formula, symmetry, case, theory, remark, result
Sn on Si's site near the interface of SiO2 on Si0.75Ge0.25(001) strained to Si, -, "1.1 Å into the amorphous SiO2 from interface 1, at a site bonded to 4 O", TASK, one site in one model; a metastable level in HSE06; the same calculation in HSE06 missed its lab check, transition level above valence band of Si0.75Ge0.25 (-1/-2) 0.44 eV
α-Al2O3, R-3c, "Ca on Al's site next to Si on Al's site, charge -1, spin 1/2, about C1 symmetry, nucleus: O with 3 Al at 1.79 to 1.91 Å, 2.3 Å from the atom with the most spin", r2SCAN on HSE06 geometries, this charge is never the stable one; in a test radical the isotropic part was over 25% off the all-electron value, isotropic ¹⁷O hyperfine coupling a -92.7 MHz; axial ¹⁷O hyperfine coupling b (A∥ = a + 2b) -10.6 MHz
pristine Cu2O(111), -, "surface Cu atom (bonded to O, and to O of the adsorbate; 0.6 Å below the adsorbate-free surface's top heavy atom) beside intact adsorbed iPrOH, at a coverage of 0.81/nm²", r2SCAN ΔSCF on r2SCAN+rVV10 geometries, "its lab check passed, but had no case like this; another termination may be more stable; the surface is metastable, as it has a lower form; includes a rearrangement of the slab; less sure for a transition metal in a compound", core-level Cu 2p3/2 binding-energy shift (relative to the substrate's own line) 0.30 eV; initial-state part of the Cu 2p3/2 shift (relative to the substrate's own line) -0.21 eV; final-state (screening) part of the Cu 2p3/2 shift (relative to the substrate's own line) 0.51 eV
the reaction Mo((CH3)3CN)2(N(CH3)2)2* → Mo((CH3)3CN)2(N(CH3)2)* + N(CH3)2* on Si-terminated tetragonal MoSi2(112) precovered with 1.8 (CH3)3CN per nm², -, 1.65 nm² cell, harmonic transition-state theory on optB88-vdW//rev-vdW-DF2, "the same calculation in rev-vdW-DF2 missed its lab check on clean surfaces' barriers; the barrier may be far too high, as the path may not begin at the reactant's lowest pose; the surface itself rearranges; the layer rearranges into a higher form than its reference, and a lower one may exist; may be too fast, as any rise to the separated fragments isn't counted", "log10 of the reaction probability per collision from the gas (300 °C, if the layer doesn't block it) -6.6"
α-cristobalite SiO2(101) surface with a coverage of 4.9 Cl/nm², -, "etch step (*O)3SiCl + H2O(g) → (*O)2SiCl(OH) + *OH (H2O breaking the Si-O back bond), in-plane cell area of 1.63 nm²", rev-vdW-DF2//r2SCAN+rVV10, r2SCAN+rVV10 missed its lab check on barriers, activation barrier (from the adsorbed state) 1.25 eV; transition-state energy (relative to the separated reactants) 1.04 eV; reverse barrier 1.11 eV; overall barrier (largest rise from any state to a later one) 1.25 eV
a single Pd adatom on Pt(111), -, -, DFT (PBEsol), the same calculation in r2SCAN+rVV10 missed its lab check on metal adatoms, adsorption energy from the free atom (negative if bound) -3.669 eV
amorphous Ga2O3, -, "O atom (bonded to 3 Ga; 3.61 Å from the defect) at interstitial H (charge -1; as a hydroxyl; nearest metals Ga at 2.4 Å, Ga at 2.5 Å, Ga at 2.7 Å, Ga at 3.3 Å and Ga at 3.3 Å)", LAK on r2SCAN geometries, such values missed their lab check; a learned potential made the glass; metals trap two of the electrons; includes a lasting rearrangement of the glass, quadrupole coupling C_Q of ¹⁷O 5.06 MHz
W on Mo's site in free-standing monolayer MoS2 (2H) under 4% biaxial tension, -, -, HSE06 hybrid DFT, not checked against measurements, formation energy when neutral (from bcc W and bcc Mo) 0.13 eV
4H-SiC, -, "pair made of a vacancy on the silicon sublattice and magnesium on the silicon site (V_Si–Mg_Si), lowest formation energy configuration for each q", HSE06 hybrid DFT, the spin is unsure; not checked against measurements, "change in formation energy at a hydrostatic volume change of -1.5% (charge +1, Fermi level at the valence band top) 190 meV; change in formation energy at a hydrostatic volume change of +1.5% (charge +1, Fermi level at the valence band top) -209 meV; change in formation energy at -2% biaxial strain in the (001) plane (charge +1, Fermi level at the valence band top) 253 meV; change in formation energy at +2% biaxial strain in the (001) plane (charge +1, Fermi level at the valence band top) -391 meV; change in formation energy at -1% strain under uniaxial stress along [100] in the most favourable orientation (charge +1, Fermi level at the valence band top) 19 meV; change in formation energy at +1% strain under uniaxial stress along [100] in the most favourable orientation (charge +1, Fermi level at the valence band top) -115 meV"
"thermal ALD of RhAl on Al/Rh-terminated RhAl(110) from Rh(Me-amd)(CO)2, then AlI3, then H2", -, "doses: 10 Pa for 2 s then 100 Pa for 10 s then 100 Pa for 10 s, with 5 s purges, Me-amd: N,N'-dimethylacetamidinate", a mean-field microkinetic model on optB88-vdW//rev-vdW-DF2 (worse than guessing on published processes), "this model missed its lab check; growth from the precursor alone may be false; the precursor already loosens a ligand as it lands; the model has no sink for the precursor's carbon, so any that stays limits growth; unlimited, CVD-like growth from an endless supply of gas, off the film's composition, with solid Al2O3 favoured", net Al growth per cycle (100 °C) 0.030 atoms/nm²; net Rh growth per cycle (100 °C) 4.5 atoms/nm²
initially unpassivated rhodium (100) surface with nitrogen adsorbed to an areal density of 7.0 atoms/nm², -, "removal of one surface atom as Rh(g), cell area 1.15 nm²", RPBE//r2SCAN+rVV10, not checked against measurements; an upper bound; its electronic state is in doubt; r2SCAN+rVV10's magnetism here may be an artefact, "removal energy (at the easiest site found, with any ligands taken from the surface) 5.55 eV"
"(Mg, Nb) co-doped monoclinic Hf0.5Zr0.5O2 (P21/c) with 6.25% Mg and 12.5% Nb on the cation sites", -, "σ = 0, single SQS configuration, Hf13Zr13Nb4Mg2O64", r2SCAN+rVV10, -, monoclinic angle 99.2 degrees; volume per cation site 34.12 Å³
Al on Si's site with added H near the interface of nitrided SiO2 on the polar faces of 4H-SiC, -, "4H-SiC (0001) Si-face/SiO2 after nitridation, interface 1, 0.5 Å into the 4H-SiC", HISS, one site in one model; not checked against measurements, binding energy (positive if bound) relative to a free H atom (charge -1 before and after) 1.98 eV; binding energy (positive if bound) relative to a free H atom (Fermi level at the CBM of 4H-SiC) 3.35 eV
amorphous In-Ga-Zn-O (In:Ga:Zn = 1:1:4), -, "Zn atom (bonded to 4 O; 3.88 Å from the defect) at an O vacancy (charge +2; the missing O was bonded to 1 In and 2 Zn; nearest metals Zn at 1.9 Å, Zn at 2.2 Å, Zn at 2.6 Å, In at 3.0 Å and In at 3.4 Å)", HSE06 on r2SCAN geometries, such values missed their lab check; a learned potential made the glass, quadrupole coupling C_Q of ⁶⁷Zn -15.9 MHz
"nitrogen dangling bond with two Al neighbours and one Ga neighbour plus an added F atom, near the interface of Si3N4 grown on the polar faces of Al0.25Ga0.75N", -, "interface 2 (Si3N4 on N-polar Al0.25Ga0.75N(000-1)), 1.0 Å into the Al0.25Ga0.75N", r2SCAN meta-GGA, "one site in one model; the site was built around H, so may be tight; a lower structure may be missing; the passivant doesn't stay bonded at the defect; the defect moves or rebonds away from this site; its depth differs with its charge; not checked against measurements", binding energy (positive if bound) relative to a free F atom (charge -1 before and after) 3.19 eV; binding energy (positive if bound) relative to a free F atom (Fermi level at mid-gap of Al0.25Ga0.75N) 3.19 eV; binding energy (positive if bound) relative to a free F atom (Fermi level at the CBM of Al0.25Ga0.75N) 4.52 eV
a-GaZnO (Ga:Zn = 2:1), -, "Zn atom (bonded to 4 O; 3.85 Å from the defect) at an O vacancy holding two H (charge +2; as one H on metal and a hydroxyl; the missing O was bonded to 2 Ga and 2 Zn; nearest metals Ga at 1.9 Å, Zn at 1.9 Å, Ga at 2.4 Å, Zn at 2.5 Å and Zn at 3.3 Å)", r2SCAN meta-GGA, "not checked against measurements; a learned potential made the glass; without the cell's charged background, about 0.2 eV higher per unit of positive charge; with the core hole its sign may differ", initial-state Zn 1s binding-energy shift (relative to its element's mean in the defect-free film) 0.47 eV; initial-state Zn 1s binding-energy shift (relative to the same atom without the defect) 0.08 eV